Simulation summary

Task: estimate the r²SCAN result for a nearest-neighbor Si_B–V_B pair in cubic boron arsenide (in the q = -2 charge state) (remark: such values missed their lab check, which had only other elements; one k-point can split like atoms by about 0.3 eV).
Answer: mean initial-state B 1s binding energy shift of 2 atoms at 2.9 Å from the defect centre, relative to the pristine crystal -0.83 eV, mean initial-state B 1s binding energy shift of 2 atoms at 3.8 Å from the defect centre, relative to the pristine crystal -0.96 eV, mean initial-state B 1s binding energy shift of 4 atoms at 4.4 Å from the defect centre, relative to the pristine crystal -0.95 eV and initial-state chemical shift of the boron 1s binding energy for one atom 5.0 Å from the centre of the defect, referenced to the perfect lattice -0.97 eV